| Compound | Symmetry | Case | Functional | Remark | Largest shift of a host atom [Å] |
|---|---|---|---|---|---|
| rhombohedral Ce₅Fe₂B₆ | R-3m, no. 166 | neutral Nᵢ center, simulation box of 52 atoms | DFT-r2SCAN | - | 0.225 |
| Mg3Zn8Ga | Cm | neutral Zn vacancy (site 2 of 4), 36-atom cell | DFT-PBEsol | - | 0.167 |
| rhombohedral Ti₄C₃O | R-3m, no. 166 | neutral Nᵢ center, simulation box of 32 atoms | DFT-r2SCAN | - | 0.264 |
| orthorhombic ordered Sn₀.₅Si₀.₅O₂ | Cmmm, no. 65 | neutral Hᵢ center, simulation box of 24 atoms | DFT-r2SCAN | - | 0.389 |
| orthorhombic NaBiHf₂O₆ | Imm2, no. 44 | neutral v_O center (site 1 of 3), simulation box of 30 atoms | DFT-r2SCAN | - | 0.373 |
| trigonal Zr₂TiSe₆ | P-3m1, no. 164 | neutral Hᵢ center, simulation box of 36 atoms | r2SCAN+D3(BJ) | - | 0.247 |
| Ca2ZrPbO6 | R3 | neutral Pb interstitial, 40-atom cell | DFT-HSE06 | - | 0.788 |
| Si7C4Ge3 | P1 | neutral Si vacancy (site 2 of 7), 28-atom cell | DFT-r2SCAN | - | 0.379 |
| tetragonal PrBi₂O₄Br | P4/mmm, no. 123 | neutral Oᵢ center, simulation box of 32 atoms | DFT-PBEsol | - | 0.412 |
| hexagonal RbSnBi | P6₃mc, no. 186 | neutral Oᵢ center, simulation box of 24 atoms | DFT-r2SCAN | - | 0.363 |
| triclinic CuI₃ | P-1, no. 2 | neutral Oᵢ center, simulation box of 32 atoms | DFT-r2SCAN | - | 0.761 |
| monoclinic Mg₂ZnN₂ | C2/m, no. 12 | neutral Cuᵢ center, simulation box of 40 atoms | DFT-r2SCAN | - | 0.177 |
| monoclinic Rb₂Zn₂OS₂ | C2/m, no. 12 | neutral Sᵢ center, simulation box of 28 atoms | DFT-HSE06 | doubtful: the result may have an error that comes from the set-up or the analysis | 1.345 |
| tetragonal Sc₃Pd₂Ni | P4/mmm, no. 123 | neutral Oᵢ center, simulation box of 24 atoms | DFT-r2SCAN | - | 0.395 |
| monoclinic La₂PdGe₂ | C2/m, no. 12 | neutral Hᵢ center, simulation box of 30 atoms | DFT-r2SCAN | - | 0.180 |
| tetragonal Ba₂CuZnO₄ | P4/mmm, no. 123 | neutral Hᵢ center, simulation box of 32 atoms | DFT-r2SCAN | - | 0.388 |